Calculated properties

| formula | space group | case | theory | result |
|---|---|---|---|---|
| Al3CuCo2 | P4/mmm, No. 123 | +1.5% equibiaxial strain in (100), other strain components zero | r2SCAN+rVV10 | average DOS within approximately ±0.2 eV of the Fermi level 0.388 states/eV per atom; total energy per atom referenced to zero strain 6.295 meV/atom; average of the two in-plane principal stresses (tension taken as positive) 5.555 GPa |
| BiIn2Cu | R3m, No. 160 | biaxially strained by +2.4% in the (0001) plane | r2SCAN meta-GGA | average DOS within approximately ±0.2 eV of the Fermi level 0.377 states/eV per atom; ⟨v_F⟩ 9.971 10⁵ m/s; average of the two in-plane principal stresses (tension taken as positive) 1.558 GPa |
| Y4SeS4 | C2/m, No. 12 | constrained to the Sc4SeS4 lattice | r2SCAN meta-GGA | average DOS within approximately ±0.2 eV of the Fermi level 0.294 states/eV per atom |
| Pt3Ta | Pm-3m, No. 221 | biaxially strained by +2% in the (110) plane | r2SCAN meta-GGA | average DOS within approximately ±0.2 eV of the Fermi level 1.174 states/eV per atom; ⟨v_F⟩ 2.608 10⁵ m/s; average of the two in-plane principal stresses (tension taken as positive) 7.287 GPa |